With r²SCAN+rVV10, we obtain for NiIn2SnTe in P4/mmm a Ni 3d orbital occupancy per atom of 8.9, an occupied Ni 3d band center relative to the Fermi level of -2.24 eV, an In 5s orbital occupancy per atom of 1.4, an occupied In 5s band center relative to the Fermi level of -4.47 eV, an In 5p orbital occupancy per atom of 1.7 and a Sn 5s orbital occupancy per atom of 1.6.

Calculations on CH3ClN4O4 in No. 14 with r²SCAN+rVV10 yield a C 2p orbital occupancy per atom of 2.5, a centroid of the occupied C 2p PDOS (E_VBM = 0) of -6.05 eV, a H 1s orbital occupancy per atom of 0.6, a centroid of the occupied H 1s PDOS (E_VBM = 0) of -8.17 eV, a N 2p orbital occupancy per atom of 3.3 and a centroid of the occupied N 2p PDOS (E_VBM = 0) of -5.49 eV.